At the binary-encounter-Bethe (BEB) theory on Hartree-Fock orbitals with an ωB97M-V threshold level, gaseous InI (name: indium monoiodide) (remark: not checked against measurements) shows a total electron-impact ionization cross section at 70 eV of 9.87 Å², a total electron-impact ionization cross section at 100 eV of 9.09 Å², a total electron-impact ionization cross section at 200 eV of 6.83 Å², a total electron-impact ionization cross section at 500 eV of 3.95 Å² and a total electron-impact ionization cross section at 1000 eV of 2.40 Å².
At the binary-encounter-Bethe (BEB) theory on Hartree-Fock orbitals with an ωB97M-V threshold level, gaseous SiF3(NHtBu) (name: (tert-butylamino)trifluorosilane) (remark: not checked against measurements) shows a total electron-impact ionization cross section at 70 eV of 16.1 Å², a total electron-impact ionization cross section at 100 eV of 16.4 Å², a total electron-impact ionization cross section at 200 eV of 13.9 Å², a total electron-impact ionization cross section at 500 eV of 8.59 Å² and a total electron-impact ionization cross section at 1000 eV of 5.32 Å².
At the binary-encounter-Bethe (BEB) theory on Hartree-Fock orbitals with an ωB97M-V threshold level, gaseous PtI3 (name: platinum triiodide) (remark: not checked against measurements; Hartree-Fock's electronic state may differ from DFT's) shows a total electron-impact ionization cross section at 70 eV of 19.5 Å², a total electron-impact ionization cross section at 100 eV of 18.2 Å², a total electron-impact ionization cross section at 200 eV of 13.7 Å², a total electron-impact ionization cross section at 500 eV of 7.78 Å² and a total electron-impact ionization cross section at 1000 eV of 4.65 Å².
At the binary-encounter-Bethe (BEB) theory on Hartree-Fock orbitals with an ωB97M-V threshold level, gaseous WHF3 (name: trifluorohydridotungsten) (remark: not checked against measurements; Hartree-Fock's electronic state may differ from DFT's) shows a total electron-impact ionization cross section at 70 eV of 7.12 Å², a total electron-impact ionization cross section at 100 eV of 7.48 Å², a total electron-impact ionization cross section at 200 eV of 6.70 Å², a total electron-impact ionization cross section at 500 eV of 4.36 Å² and a total electron-impact ionization cross section at 1000 eV of 2.76 Å².
At the binary-encounter-Bethe (BEB) theory on Hartree-Fock orbitals with an ωB97M-V threshold level, gaseous GaMe2(hfac) (name: (hexafluoroacetylacetonato)dimethylgallium) (remark: not checked against measurements) shows a total electron-impact ionization cross section at 70 eV of 21.7 Å², a total electron-impact ionization cross section at 100 eV of 22.8 Å², a total electron-impact ionization cross section at 200 eV of 20.2 Å², a total electron-impact ionization cross section at 500 eV of 13.1 Å² and a total electron-impact ionization cross section at 1000 eV of 8.28 Å².
At the binary-encounter-Bethe (BEB) theory on Hartree-Fock orbitals with an ωB97M-V threshold level, gaseous HfF4(PMe3) (name: tetrafluoro(trimethylphosphine)hafnium) (remark: not checked against measurements; Hartree-Fock's electronic state may differ from DFT's) shows a total electron-impact ionization cross section at 70 eV of 17.1 Å², a total electron-impact ionization cross section at 100 eV of 17.5 Å², a total electron-impact ionization cross section at 200 eV of 15.0 Å², a total electron-impact ionization cross section at 500 eV of 9.37 Å² and a total electron-impact ionization cross section at 1000 eV of 5.83 Å².
At the binary-encounter-Bethe (BEB) theory on Hartree-Fock orbitals with an ωB97M-V threshold level, gaseous Se(NH2) (name: amidoselenium) (remark: not checked against measurements; its ionization threshold is unsure) shows a total electron-impact ionization cross section at 70 eV of 6.86 Å², a total electron-impact ionization cross section at 100 eV of 6.47 Å², a total electron-impact ionization cross section at 200 eV of 4.92 Å², a total electron-impact ionization cross section at 500 eV of 2.80 Å² and a total electron-impact ionization cross section at 1000 eV of 1.67 Å².
According to binary-encounter-Bethe (BEB) theory on Hartree-Fock orbitals with an ωB97M-V threshold, gaseous SrI2 (name: strontium diiodide) (remark: not checked against measurements) has a total electron-impact ionization cross section at 70 eV of 15.0 Å², a total electron-impact ionization cross section at 100 eV of 13.3 Å², a total electron-impact ionization cross section at 200 eV of 9.31 Å², a total electron-impact ionization cross section at 500 eV of 4.96 Å² and a total electron-impact ionization cross section at 1000 eV of 2.89 Å².
At the binary-encounter-Bethe (BEB) theory on Hartree-Fock orbitals with an ωB97M-V threshold level, gaseous AlH(NCO) (name: hydrido(isocyanato)aluminium) (remark: not checked against measurements) shows a total electron-impact ionization cross section at 70 eV of 7.50 Å², a total electron-impact ionization cross section at 100 eV of 7.30 Å², a total electron-impact ionization cross section at 200 eV of 5.84 Å², a total electron-impact ionization cross section at 500 eV of 3.46 Å² and a total electron-impact ionization cross section at 1000 eV of 2.11 Å².
At the binary-encounter-Bethe (BEB) theory on Hartree-Fock orbitals with an ωB97M-V threshold level, gaseous Ir(O2CH)2 (name: bis(formato)iridium) (remark: not checked against measurements; Hartree-Fock's electronic state may differ from DFT's) shows a total electron-impact ionization cross section at 70 eV of 13.4 Å², a total electron-impact ionization cross section at 100 eV of 13.8 Å², a total electron-impact ionization cross section at 200 eV of 11.9 Å², a total electron-impact ionization cross section at 500 eV of 7.44 Å² and a total electron-impact ionization cross section at 1000 eV of 4.63 Å².
According to binary-encounter-Bethe (BEB) theory on Hartree-Fock orbitals with an ωB97M-V threshold, gaseous GeH3(OtBu) (name: (tert-butoxy)germane) (remark: not checked against measurements) has a total electron-impact ionization cross section at 70 eV of 16.0 Å², a total electron-impact ionization cross section at 100 eV of 15.7 Å², a total electron-impact ionization cross section at 200 eV of 12.5 Å², a total electron-impact ionization cross section at 500 eV of 7.31 Å² and a total electron-impact ionization cross section at 1000 eV of 4.42 Å².
At the binary-encounter-Bethe (BEB) theory on Hartree-Fock orbitals with an ωB97M-V threshold level, gaseous Ru(O2CH)3 (name: tris(formato)ruthenium) (remark: not checked against measurements; its ionization threshold is unsure; Hartree-Fock's electronic state may differ from DFT's) shows a total electron-impact ionization cross section at 70 eV of 16.3 Å², a total electron-impact ionization cross section at 100 eV of 17.0 Å², a total electron-impact ionization cross section at 200 eV of 14.9 Å², a total electron-impact ionization cross section at 500 eV of 9.47 Å² and a total electron-impact ionization cross section at 1000 eV of 5.93 Å².